o-hafnium oxide (Pca2₁, #29), substitutional Ta on the Hf site adjacent to substitutional Y on the Hf site, charge +1, spin 1/2, about C1 symmetry, nucleus: Y with 8 O at 2.18 to 3.04 Å, part of the defect, 2.37 Å from the atom with the most spin
functional: PBEsol on HSE06 geometries
remark: the electron may be partly the host's own
net spin within the atom's Voronoi cell: -0.002 electrons

antipolar orthorhombic Pbca Hf₀.₅Zr₀.₅O₂, Hf₁₆Zr₁₆O₆₄ SQS supercell, one configuration, matched to the polar phase's (011) plane at -1% biaxial strain, own lowest-energy orientation
functional: r2SCAN+rVV10
effective coordination number of Hf: 6.9
mean interatomic distance from Hf to its bonded neighbors: 2.130 Å
effective coordination number of Zr: 6.8
mean interatomic distance from Zr to its bonded neighbors: 2.142 Å
effective coordination number of O: 3.5
mean interatomic distance from O to its bonded neighbors: 2.134 Å

alpha-quartz SiO2 (P3221), C on O's site next to interstitial K, charge +1, spin 1, about C1 symmetry, nucleus: Si with 4 O at 1.61 to 1.62 Å, 4.32 Å from the atom with the most spin
functional: HSE06 hybrid DFT
net spin within the atom's Voronoi cell: 0.003 electrons
s-orbital spin population in the atom's PAW sphere: 0.001 electrons
atomic p spin population ρ_p (PAW sphere): 0.001 electrons
d-orbital spin population in the atom's PAW sphere: 0.001 electrons

pristine RuO₂(110), ordered monolayer of the alcohol C8H18O (R-OH → RO* + H*, R = octyl, H* on a surface anion), 5.1 molecules per square nanometre, with 2 in the computational cell
functional: r2SCAN+rVV10 on rev-vdW-DF2 geometries
remark: not checked against measurements; r2SCAN+rVV10's magnetism here may be an artefact; protons moved, so the layer isn't quite the equation's product; without spin, though the layer may be magnetic
ΔE_rxn per molecule (vs uncoated surface + gas, negative if favourable): -2.13 eV

Si(100)-(2×1), with one OH and one H on each dimer, and every OH on the same side of the row, C atom (in a molecule with no bond to the surface; bonded to 2 H and 2 C; one of 2 alike) of intact adsorbed BuNH2, coverage 0.85 per nm²
functional: PBEsol ΔSCF on r2SCAN+rVV10 geometries
remark: not checked against measurements; the surface is metastable, as it has a lower form
core-level C 1s binding-energy shift (relative to C bonded to 2 H and 2 C in gaseous BuNH2, a mean over 2 such atoms): -1.02 eV

pre-reaction complex of the gas-phase oxidative addition Ir(Me-amd)(CO) + SiH₂Cl₂ → IrH(Me-amd)(SiHCl₂)(CO), singlet; Me-amd: N,N'-dimethylacetamidinate
functional: PBE0-D3(BJ)//ωB97X-D3(BJ)
remark: not checked against measurements
ΔH_298 with respect to the isolated reactants: -27.5 kJ mol⁻¹

reaction [Co(C₂H₃N₃)(H₂O)₅]³⁺ + C₂H₃N₃ ⇌ [Co(C₂H₃N₃)₂(H₂O)₄]³⁺ + H₂O in aqueous solution, ligand, in any protonation state: 1,2,4-triazole
functional: r2SCAN-D4/SMD//B3LYP-D4 with 12 explicit outer waters
remark: the same calculation in ωB97M-V/SMD missed its lab check; the method's mean absolute error on like measurements is 2.9 log units
log₁₀ K_bind (25 °C): 6.3

Ru deposition on an Ru(101̄5) substrate by thermal ALD with sequential exposures to Ru(1,3-C6H8)(CO)₃ and H₂, doses: 10 Pa for 2 s then 100 Pa for 10 s, with 5 s purges, chd: 1,3-cyclohexadiene
functional: a mean-field microkinetic model on rev-vdW-DF2 (worse than guessing on published processes)
remark: this model missed its lab check; every site acts as a step edge in the model; the precursor already loosens a ligand as it lands; the model has no sink for the precursor's carbon, so any that stays limits growth; by-products leave only because the model's crowding weakens their binding; unlimited, CVD-like growth from an endless supply of gas, with solid C favoured; not yet steady
net growth per cycle (GPC) of Ru at 200 °C: 1.8 atoms/nm²

N adatom on bare InAs(110)
functional: HSE06+D3(BJ)//r2SCAN+rVV10
remark: not checked against measurements; the adatom is metastable, as it's lower once it enters or rearranges the surface
adsorption energy referenced to the isolated gas-phase atom (negative if bound): -2.281 eV

β-Si3N4(0001) with 6.0 NH2 and 6.0 NH per nm², band of the Mo-N stretch of N bonded to Mo and Si (mixed with the twist of NH2 bonded to two Si; Si-N stretch of N bonded to Mo and Si; one mode per cell) at the reacting site after the step N-H* + MoCl5 → N-MoCl4* + HCl, 1.5 nm² cell
functional: DFT (PBEsol)
remark: such values missed their lab check in r2SCAN+rVV10; other bonds also changed, which the equation doesn't show; the product may have lower forms
harmonic frequency: 1059 cm⁻¹

ZrO₂:(Sc,Cl) in the polar Pca2₁ phase, 6.25% cation-site Sc and 3.12% anion-site Cl, all stresses relaxed to zero, one SQS model Zr₃₀Sc₂O₆₂Cl₂, homogeneous (not domain-wall) switching with polar and spacer layers swapped
functional: r2SCAN+rVV10
volume per cation site (TS): 35.21 Å³
calculated VBM–CBM gap (at the transition state): 4.43 eV

perovskite SrHfO3 with 1 Zn for Hf and 2 Nb for Hf in 8 formula units, lowest arrangement found, stress-free, space group P-1, pseudocubic axes a ≤ b ≤ c
functional: DFT (PBEsol)
remark: the same calculation in PBEsol on the r2SCAN+rVV10 structure missed its lab check
ε_∞ along a: 4.69
ε_∞ along b: 4.66
electronic (ion-clamped) permittivity along c: 4.68